Cd₄ZnSe₅ (R3m, No. 160) by r2SCAN+rVV10, without spin-orbit coupling, averaged at 300 K, over all directions -> average hole effective mass 0.847 m_e
CaMg₂P₂ (P-3m1, No. 164) by r2SCAN+rVV10, without spin-orbit coupling, averaged at 300 K, over all directions -> average hole effective mass 0.50 m_e
MgHg₂Te₃ (Cc, No. 9) by r2SCAN+rVV10, averaged at 300 K -> average hole effective mass 0.62 m_e
LaY3S6 (P21/m) by r2SCAN+rVV10, without spin-orbit coupling, averaged at 300 K, over all directions -> average hole effective mass 0.701 m_e
NaInS₂ (R-3m, No. 166) by r2SCAN+rVV10, without spin-orbit coupling, averaged at 300 K, over all directions -> average hole effective mass 0.953 m_e
orthorhombic strontium metaplumbate (Pnma, No. 62) by r2SCAN, averaged at 300 K, over all directions -> average hole effective mass 1.25 m_e